Calculated properties

When the SrPt$_2$As$_2$(302) surface in P2$_1$/c is calculated with r2SCAN+rVV10, the work function is 3.89 eV.

When Mg$_3$Ir$_2$P$_2$ in Cmcm is calculated with r2SCAN, the shear modulus is 46 GPa and the Young's modulus is 121 GPa.

We ran r2SCAN on Pt$_8$Zn in I4/mmm and found that its shear modulus is 79 GPa and its Young's modulus is 214 GPa.

When Ta$_2$Os$_5$SiB$_2$ in P4/mbm is calculated with r2SCAN, the density is 17.75 g/cm³, the energy above competing phases is -82 meV/atom, the cohesive energy is 7.88 eV/atom and the states at Fermi level is 0.34 per eV per atom.

We ran r2SCAN on the MgP$_2$(100) surface in I4$_1$22 (remark: may be polar) and found that its surface energy is 0.83 J/m².

When HfTi$_5$N$_5$ in C2/m is calculated with r2SCAN, the phonon-limited resistivity at 300 K is 42.5 μΩ cm.

We ran r2SCAN on the Ti$_{10}$In$_3$Sb$_3$(11$\bar{2}$0) surface in P$\bar{6}$2m and found that its surface energy is 1.57 J/m².

When Rb2Sn2O3 in R-3m is calculated with HSE06, the magnetic moment is 0.00 μB per atom.

We ran BSE on r2SCAN on Ga3SiCN3 in P3m1 and found that its linear dichroism of the C K edge is 1.50 Mb and its depth of the C K edge's first peak under the conduction band by the Bethe-Salpeter equation is -2.3 eV.

When AgCdAlTe$_3$ in I$\bar{4}$2d is calculated with HSE06, the calculated least direct gap is 1.73 eV.

When SnO2 (P42/mnm) is measured, the formation enthalpy is -577.6 kJ/mol (298 K). We ran r2SCAN+rVV10 on SnO2 in Fdd2 and found that its formation energy is -1.36 eV per atom.

When the Hg$_2$CdTe$_2$Se(110) surface in Cmc2$_1$ is calculated with r2SCAN+rVV10, the surface energy is 0.26 J/m².

We ran r2SCAN+rVV10 on Ce$_3$Pt$_3$Sb$_4$ in I$\bar{4}$3d and found that its bulk modulus is 109 GPa.

We ran r2SCAN on LuOs$_2$Si$_2$ in I4/mmm and found that its magnetic moment is 0.00 μB per atom.

We ran G₀W₀@HSE06, with spin-orbit coupling where it matters, at 300 K on ordered Hg$_{0.8}$Zn$_{0.2}$S in R3m (start: HSE06, carriers: holes) and found that its density-of-states mass of the holes by G0W0 is 1.78 mₑ.

When MgGeSi in Cmcm is calculated with r2SCAN, the magnetic moment is 0.00 μB per atom.

We ran r2SCAN+U on wolframite-type iron tungstate and found that its magnetic moment is 0.00 μB per atom.

We ran r2SCAN+rVV10 on Ba2P6O17 in P21 and found that its bulk modulus is 42 GPa.

When MnPtAl in P63/mmc is calculated with r2SCAN, the formation energy is -0.83 eV per atom.

We ran r2SCAN on Fe$_2$Ni$_7$ in P$\bar{3}$1m and found that its largest atomic moment is 2.99 μB, its magnetisation is 1.28 T, its size of the spin polarisation at Fermi level is 65 % and its lead of parallel spins over the best other order is 34 meV per magnetic atom.

We ran PBEsol-1/2 on hexaindium heptasulfide (In$_6$S$_7$) in P2$_1$/m and found that its excess of the least direct gap over the band gap in PBEsol-1/2 is 0.07 eV.

When NaMnGe$_2$O$_6$ in C2/c is calculated with HSE06, the highest vibration at Γ, without the longitudinal shift, in HSE06 is 926 cm⁻¹, the strength of the strongest infrared line in HSE06 is 1386 km/mol per formula unit, the strength per volume of all the infrared lines in HSE06 is 60.14 km/mol per Å³ and the share of the strongest infrared line in the strength of all, in HSE06 is 20 %.

We ran Boltzmann equation in r2SCAN, with Ba's mass set to 226 on Ba$_2$Sc$_2$O$_5$ in Pbam (temperature: 300, mass of: Ba, mass: 226.0) and found that its mean lattice thermal conductivity at 300 K by the Boltzmann equation in r2SCAN, with one element's mass changed is 4.29 W/(m K), its lattice thermal conductivity in its best direction at 300 K by the Boltzmann equation in r2SCAN, with one element's mass changed is 4.95 W/(m K), its lattice thermal conductivity in its worst direction at 300 K by the Boltzmann equation in r2SCAN, with one element's mass changed is 3.87 W/(m K), its ratio of the best direction's lattice thermal conductivity to the worst's at 300 K by the Boltzmann equation in r2SCAN, with one element's mass changed is 1.28, its mean lattice thermal conductivity with one isotope of each element at 300 K by the Boltzmann equation in r2SCAN, with one element's mass changed is 4.30 W/(m K) and its mean width of the phonons, as a share of their frequency, at 300 K by the Boltzmann equation in r2SCAN, with one element's mass changed is 2.52 %.

When LiRh2Sb in Fm-3m is calculated with r2SCAN+rVV10, the density is 9.72 g/cm³, the energy above competing phases is -102 meV/atom, the cohesive energy is 4.63 eV/atom and the states at Fermi level is 0.41 per eV per atom.